DFT results

We ran r2SCAN+rVV10 on the band of the bend of OH bonded to Si (mixed with the Si-O stretch of OH bonded to Si; the lower in wavenumber of 2 such; one mode per cell) at the reacting site before the step O-H* + O-SiCl3* → (O)2SiCl2* + HCl (earlier: SiCl4 binds at O-H and loses Cl as HCl) on amorphous SiO2 with 4.1 OH per nm² (1.5 nm² cell) (remark: not checked against measurements; one small patch, and a learned potential made the glass) and found that its I_IR per cell (E ⊥ surface) is 130 km/mol. We ran r2SCAN+rVV10 on the band of the scissor of SiH2 bonded to Si (mixed with the scissor of SiH2 bonded to two Si; one mode per cell) at the reacting site after the step Si2H6(g) → Si2H5* + H* (at the two atoms of one dimer (bare Si and bare Si)) on clean (2 × 1) Si(001) surface (lateral cell size 2.4 nm²) (remark: not checked against measurements; this method's intensities are noisy on Si and Ge, and weak ones by twofold or more; the product may have lower forms) and found that its I_IR per cell (E ⊥ surface) is 0.3 km/mol. We ran r2SCAN+rVV10 on the band of the N-C stretch of CH2 bonded to C and N (mixed with the N-C stretch of CH3 bonded to N; skeletal bend at Si bonded to four N; the highest in wavenumber of 3 such; one mode per cell) at the reacting site after the step Hf(NEtMe)4 → Hf(NEtMe)3* + NEtMe* on bare β-Si3N4(0001) (1.5 nm² cell) (remark: not checked against measurements; the product may have lower forms) and found that its I_IR per cell (E ⊥ surface) is 0.0 km/mol.